Simulation summary

Task: estimate the r2SCAN+U shifted to the HSE06 gap result for BaF7MgTi [P21/c].
Answer: RI at 589 nm (vibration direction 22° from a) 1.51, refractive index along the b axis at 589 nm 1.52 and refractive index (589 nm, 25° from c) 1.54

Q: What does r2SCAN meta-GGA give for Er3Ni13B2 [P6/mmm]?
A: The highest spin magnetic moment μ_spin in any atom-centred sphere with 4f moments left out is 0.50 μ_B.

Q: What does r2SCAN meta-GGA give for Ni5Ga3Ge2 [Cmcm] (remark: metallic, and in good metals electrons carry most of the heat)?
A: The B/G ratio is 2.05, the longitudinal wave speed c_L is 5.64 km/s, the v_t is 3.07 km/s, the Debye velocity is 3.42 km/s, the Debye temp. is 436 K and the amorphous limit of the lattice thermal conductivity is 1.2 W/m-K.

Task: estimate the r2SCAN meta-GGA result for PbFCl-type FNdSe (remark: 4f levels left out).
Answer: pressure coefficient of the band gap dE_g/dP -25.9 meV/GPa, theoretical volume deformation potential of the band gap a_V 2.46 eV, theoretical dE_g^dir/d ln V 2.46 eV and hydrostatic bulk modulus 94.9 GPa

Task: estimate the r2SCAN meta-GGA result for Al4FeRh5 [P4/mmm].
Answer: 3d-projected electron count per Fe site in the occupied bands 6.4, band center ε_3d − E_F of occupied Fe states -4.05 eV, 4d-projected electron count per Rh site in the occupied bands 8.5, band center ε_4d − E_F of occupied Rh states -3.47 eV, 3p-projected electron count per Al site in the occupied bands 2.1 and band center ε_3p − E_F of occupied Al states -4.75 eV

Task: estimate the r2SCAN meta-GGA result for CaGe2Zn [P21/m].
Answer: 400–700 nm absorption cross section per volume of a sphere in water in the small-particle limit 14 μm²/μm³ and 700–1350 nm absorption cross section per volume of a sphere in water in the small-particle limit 5.6 μm²/μm³

Task: estimate the r2SCAN meta-GGA result for CaMg2Si2 [I4/mmm].
Answer: Bader volume averaged over Ca sites 15.4 Å^3, Bader volume averaged over Mg sites 6.9 Å^3 and Bader volume averaged over Si sites 38.8 Å^3

Q: What does r2SCAN meta-GGA give for Ca2N4Os [P21]?
A: The spin-orbit-corrected cohesive energy E_coh is 5.06 eV per atom.

Task: estimate the r2SCAN meta-GGA result for Ir5Rh4 [I4/mmm].
Answer: partial DOS of Rh 4d states at E_F per eV and Rh atom 0.84 and partial DOS of Ir 5d states at E_F per eV and Ir atom 0.87

Q: What does r2SCAN meta-GGA give for SrPdCuGa [R3m]?
A: The imaginary dielectric function ε_2 (interband only) at 0.5 eV is 26, the imaginary dielectric function ε_2 (interband only) at 0.75 eV is 11, the imaginary dielectric function ε_2 (interband only) at 1 eV is 7.1, the imaginary dielectric function ε_2 (interband only) at 1.25 eV is 14, the imaginary dielectric function ε_2 (interband only) at 1.5 eV is 7.2 and the imaginary dielectric function ε_2 (interband only) at 2 eV is 3.9.

Q: What does r2SCAN+U give for Cr2O7Y2 [C2/m]?
A: The volume is 14.2 A^3/atom.

Q: What does r2SCAN+rVV10 give for CaWO4·2H2O [C2/c]?
A: The Bader partial charge averaged over Ca sites is 1.67 e, the Bader partial charge averaged over W sites is 2.93 e, the Bader partial charge averaged over O sites is -1.19 e and the Bader partial charge averaged over H sites is 0.64 e.

Q: What does r2SCAN shifted to the HSE06 gap+SOC give for FrSbSn [P63mc]?
A: The long-wavelength index of refraction is 3.53, the high-frequency dielectric constant is 12.4, the optical constant n at 589 nm is 3.67, the long-wavelength birefringence is 0.139, the optical anisotropy Δn (589 nm) is 0.802 and the photon energy hν at the 1 per micron onset of direct absorption is 0.38 eV.

Q: What does HSE06 hybrid DFT give for CdGeS4Tl2 [I-42m]?
A: The theoretical band gap is 1.47 eV.

Q: What does r2SCAN+SOC give for Pb(SCN)2 [C2/c]?
A: The valence-band spin splitting is 0.00 meV, the spin-splitting parameter α of the valence band is 0.00 eV Å, the conduction-band spin splitting is 0.00 meV and the k-linear conduction-band spin-splitting coefficient is 0.00 eV Å.

Q: What does r2SCAN meta-GGA give for LaSc2Pt4Al [R-3m]?
A: The shear modulus of elasticity is 33.3 GPa, the elastic modulus (E) is 90.6 GPa, the ν is 0.36, the D_calc is 11.1 g/cc, the hydrostatic bulk modulus is 103 GPa and the A^U is 0.52.